First-principles data

## GeNi2Zn (space group Fm-3m)
PBEsol + Boltzmann transport with electron-phonon scattering results
remark: the same calculation in r2SCAN missed its lab check
ρ_ph(295 K): 16.5 μΩ·cm
electron mean free path λ at 295 K, from the ρλ product and the phonon-limited resistivity: 4.33 nm

## LaOs2Si2 (space group I4/mmm)
r2SCAN + spin-orbit coupling + Boltzmann transport results
remark: the same calculation in r2SCAN missed its lab check
a-axis phonon-limited resistivity at 295 K: 30.0 μΩ·cm
phonon-limited electrical resistivity along c at 295 K: 13.2 μΩ·cm
ρ_ph,avg at 295 K (average over directions): 21.1 μΩ·cm

## NiAs-type CuSn (space group P63/mmc)
PBEsol + Boltzmann transport with electron-phonon scattering results
remark: the same calculation in r2SCAN missed its lab check
a-axis phonon-limited resistivity at 295 K: 4.91 μΩ·cm
phonon-limited electrical resistivity along c at 295 K: 6.58 μΩ·cm
295 K lattice-scattering resistivity ρ_ph (harmonic mean over the three principal axes): 5.36 μΩ·cm
electron mean free path λ at 295 K, from the ρλ product and the phonon-limited resistivity: 16.6 nm

## Cu2HfIn (space group Fm-3m)
r2SCAN + spin-orbit coupling + Boltzmann transport results
remark: the same calculation in r2SCAN missed its lab check
ρ_ph(295 K): 13.1 μΩ·cm
ρ_ph(373 K): 16.7 μΩ·cm
ρ_ph(673 K): 30.2 μΩ·cm